## monoclinic C<sub>5</sub>H<sub>7</sub>Cl<sub>2</sub>NO<sub>2</sub> (space group P2<sub>1</sub>/c)
r²SCAN+rVV10 results
nearest neighbours (H–Cl): 2.03 Å

## tetragonal Tl<sub>2</sub>V<sub>5</sub>O<sub>13</sub> (space group I4mm)
r²SCAN+U results
nearest neighbours (V–O): 1.60 Å
nearest neighbours (Tl–O): 3.01 Å

## monoclinic KLuSiS<sub>4</sub> (space group P2<sub>1</sub>)
r2SCAN meta-GGA results
nearest neighbours (Si–S): 2.10 Å
nearest neighbours (Lu–S): 2.72 Å
nearest neighbours (K–S): 3.19 Å

## monoclinic Y<sub>2</sub>Mg<sub>3</sub>Ga<sub>2</sub> (space group C2/m)
r2SCAN meta-GGA results
nearest neighbours (Ga–Ga): 2.54 Å
nearest neighbours (Mg–Ga): 2.78 Å
nearest neighbours (Y–Ga): 3.02 Å

## orthorhombic V<sub>3</sub>PdPt<sub>4</sub> (space group Pmmm)
r2SCAN meta-GGA results
nearest neighbours (Pt–Pt): 2.71 Å
nearest neighbours (V–Pt): 2.71 Å
nearest neighbours (Pd–Pt): 2.74 Å

## trigonal BaCaZn<sub>2</sub>Sn<sub>2</sub> (space group P-3m1)
r2SCAN meta-GGA results
nearest neighbours (Zn–Sn): 2.68 Å
nearest neighbours (Ca–Zn): 3.24 Å
nearest neighbours (Ba–Sn): 3.63 Å

## Y6Si2BiSe3 (space group C2/m)
r²SCAN+rVV10 results
nearest neighbours (Y–Si): 2.83 Å
nearest neighbours (Y–Se): 2.89 Å
nearest neighbours (Y–Bi): 3.01 Å

## tetragonal La<sub>2</sub>NiAgC (space group P4/mmm)
r2SCAN meta-GGA results
nearest neighbours (Ni–C): 1.82 Å
nearest neighbours (La–C): 2.71 Å
nearest neighbours (La–Ag): 3.26 Å

## monoclinic CuAuF<sub>6</sub> (space group P2<sub>1</sub>/c)
r2SCAN meta-GGA results
nearest neighbours (Cu–F): 1.91 Å
nearest neighbours (Au–F): 2.05 Å

## cubic YZrMo<sub>4</sub> (space group F-43m)
r2SCAN meta-GGA results
nearest neighbours (Mo–Mo): 2.72 Å
nearest neighbours (Y–Mo): 3.19 Å
nearest neighbours (Zr–Mo): 3.19 Å

## triclinic Eu<sub>5</sub>Si<sub>3</sub>O<sub>12</sub>F (space group P-1)
r2SCAN meta-GGA results
nearest neighbours (Si–O): 1.62 Å
nearest neighbours (Eu–O): 2.35 Å
nearest neighbours (Eu–F): 2.39 Å

## orthorhombic Sc<sub>4</sub>NiGe<sub>3</sub> (space group Pmm2)
r2SCAN meta-GGA results
nearest neighbours (Ni–Ge): 2.48 Å
nearest neighbours (Ge–Ge): 2.58 Å
nearest neighbours (Sc–Ni): 2.71 Å
nearest neighbours (Sc–Ge): 2.77 Å

## orthorhombic NHS<sub>7</sub> (space group Pnma)
r²SCAN+rVV10 results
nearest neighbours (N–H): 1.02 Å
nearest neighbours (N–S): 1.67 Å
nearest neighbours (S–S): 2.05 Å

## triclinic C<sub>22</sub>H<sub>12</sub>S<sub>2</sub> (space group P1)
r²SCAN+rVV10 results
nearest neighbours (C–H): 1.08 Å
nearest neighbours (C–C): 1.37 Å
nearest neighbours (C–S): 1.73 Å

## rhombohedral La<sub>2</sub>RhAu (space group R-3m)
r2SCAN meta-GGA results
nearest neighbours (La–Rh): 2.90 Å
nearest neighbours (La–Au): 3.16 Å

## monoclinic YbBrCl<sub>2</sub> (space group C2/m)
r²SCAN+rVV10 results
nearest neighbours (Yb–Cl): 2.60 Å
nearest neighbours (Yb–Br): 2.76 Å

## Mn5Co6Si (space group Immm)
r2SCAN meta-GGA results
nearest neighbours (Co–Si): 2.42 Å
nearest neighbours (Mn–Co): 2.43 Å

## monoclinic CsLuCuSe<sub>3</sub> (space group P2<sub>1</sub>/m)
r²SCAN+rVV10 results
nearest neighbours (Cu–Se): 2.41 Å
nearest neighbours (Lu–Se): 2.76 Å
nearest neighbours (Cs–Se): 3.57 Å

## orthorhombic Sc<sub>3</sub>Ir (space group Immm)
r2SCAN meta-GGA results
nearest neighbours (Sc–Ir): 2.66 Å

## orthorhombic YAu<sub>2</sub>Zn<sub>5</sub> (space group Immm)
r2SCAN meta-GGA results
nearest neighbours (Au–Zn): 2.57 Å
nearest neighbours (Y–Au): 3.06 Å

## trigonal CeAcUS<sub>6</sub> (space group P-31c)
r²SCAN+rVV10 results
nearest neighbours (U–S): 2.61 Å
nearest neighbours (Ce–S): 2.71 Å
nearest neighbours (Ac–S): 3.00 Å

## TaRh2Ir (space group P4/mmm)
r2SCAN meta-GGA results
nearest neighbours (Rh–Rh): 2.73 Å
nearest neighbours (Ta–Ir): 2.73 Å

## orthorhombic Ta<sub>4</sub>Rh<sub>5</sub>Ga (space group Pmmm)
r2SCAN meta-GGA results
nearest neighbours (Rh–Ga): 2.72 Å
nearest neighbours (Ta–Rh): 2.75 Å

## orthorhombic KLa<sub>2</sub>CuS<sub>4</sub> (space group Cmcm)
r²SCAN+rVV10 results
nearest neighbours (Cu–S): 2.33 Å
nearest neighbours (La–S): 2.80 Å
nearest neighbours (K–S): 3.24 Å

## cubic Nb<sub>6</sub>MnGa (space group Pm-3)
r2SCAN meta-GGA results
nearest neighbours (Nb–Nb): 2.53 Å
nearest neighbours (Nb–Mn): 2.87 Å
nearest neighbours (Nb–Ga): 2.89 Å

## Ca2RhCu3Ge4 (space group P-4m2)
r2SCAN meta-GGA results
nearest neighbours (Cu–Ge): 2.41 Å
nearest neighbours (Rh–Ge): 2.45 Å
nearest neighbours (Ca–Cu): 3.15 Å

## monoclinic Sr(OH)I (space group C2/m)
r2SCAN meta-GGA results
nearest neighbours (O–H): 0.96 Å
nearest neighbours (Sr–O): 2.48 Å
nearest neighbours (H–I): 3.13 Å

## triclinic DyMoO<sub>4</sub>Br (space group P-1)
r2SCAN meta-GGA results
nearest neighbours (Mo–O): 1.74 Å
nearest neighbours (Dy–O): 2.27 Å
nearest neighbours (Dy–Br): 2.89 Å

## tetragonal YMg<sub>2</sub>Ge<sub>2</sub> (space group I4/mmm)
r2SCAN meta-GGA results
nearest neighbours (Ge–Ge): 2.48 Å
nearest neighbours (Mg–Ge): 2.71 Å
nearest neighbours (Y–Ge): 3.23 Å

## Y6CoSn2 (space group Imm2)
r2SCAN meta-GGA results
nearest neighbours (Y–Co): 2.72 Å
nearest neighbours (Y–Sn): 3.18 Å

## rhombohedral K<sub>4</sub>Np<sub>3</sub>ZrS<sub>8</sub> (space group R-3m)
r²SCAN+rVV10 results
nearest neighbours (Zr–S): 2.66 Å
nearest neighbours (Np–S): 2.79 Å
nearest neighbours (K–S): 3.13 Å

## monoclinic TiCo<sub>6</sub>Zn<sub>5</sub> (space group P2/m)
r2SCAN meta-GGA results
nearest neighbours (Co–Zn): 2.46 Å
nearest neighbours (Ti–Co): 2.54 Å